HSE06 predicts that the germanium-hydrogen pair (Ge_Al–H_i) in 2H-aluminum nitride (charge -1, spin 1/2, about Cs symmetry, nucleus: Al with 4 N at 1.87 to 1.90 Å, 6.23 Å from the atom with the most spin, mean of 2 alike) (remark: this charge is never the stable one; rough, as it's sensitive to the k-mesh; the isotropic part lacks core polarization) has a principal ²⁷Al hyperfine value (smallest in size) of 7.27 MHz, a principal ²⁷Al hyperfine value (middle in size) of 7.34 MHz and a principal ²⁷Al hyperfine value (largest in size) of 7.71 MHz.
HSE06 predicts that the magnesium-silicon pair (Mg_Al–Si_Al) in theta-alumina (C2/m) (charge +1, spin 1/2, on the Al site with 4 O at a mean 1.77 Å and the Al site with 6 O at a mean 1.93 Å, about C1 symmetry, nucleus: Al with 4 O at 1.73 to 1.83 Å, 1.83 Å from the atom with the most spin) (remark: HSE06, which gave the structure, may spread the hole too far; the isotropic part lacks core polarization) has a principal ²⁷Al hyperfine value (smallest in size) of -20.3 MHz, a principal ²⁷Al hyperfine value (middle in size) of -23.9 MHz and a principal ²⁷Al hyperfine value (largest in size) of -24.1 MHz.